First-principles data

## fluorite-type SiO2 (Fm-3m)
PBEsol results
lowest optical-branch frequency at the BZ center (negative for an imaginary mode): 286.8 cm^-1
mean clamped-ion dielectric constant: 4.356
long-wavelength index of refraction (isotropic average): 2.087
Δn (ne − no): 0.000
experiment: SiO2 (phase not stated): electronic permittivity = 2.3 (square of refractive index); SiO2 (quartz, P3121): refractive index = 1.54 (natural), size of the birefringence = 0.009 (approximate value)

## Pd8Co3 (C2/m, No. 12)
SevenNet-l3i5 (machine-learned potential) results
lowest optical-branch frequency at the BZ center (negative for an imaginary mode): 69.65 cm^-1

## Rb2Sb2SSe3 (P1)
MACE-MPA-0 (machine-learned potential) results
lowest optical-branch frequency at the BZ center (negative for an imaginary mode): 26.00 cm^-1

## Hg3CdMg2O6 (C2/m, No. 12)
PBEsol results
lowest optical-branch frequency at the BZ center (negative for an imaginary mode): 64.61 cm^-1

## Nb4C5 (I4/m, No. 87)
MACE-MPA-0 (machine-learned potential) results
lowest optical-branch frequency at the BZ center (negative for an imaginary mode): 122.9 cm^-1

## MnNbTa (Imma, No. 74)
SevenNet-l3i5 (machine-learned potential) results
lowest optical-branch frequency at the BZ center (negative for an imaginary mode): 83.52 cm^-1

## Co6Pd (C2/m, No. 12)
PET-OMat-S (machine-learned potential) results
lowest optical-branch frequency at the BZ center (negative for an imaginary mode): 108.7 cm^-1

## Nb6ZrC2N5 (Imm2, No. 44)
SevenNet-0 (machine-learned potential) results
lowest optical-branch frequency at the BZ center (negative for an imaginary mode): -165.1 cm^-1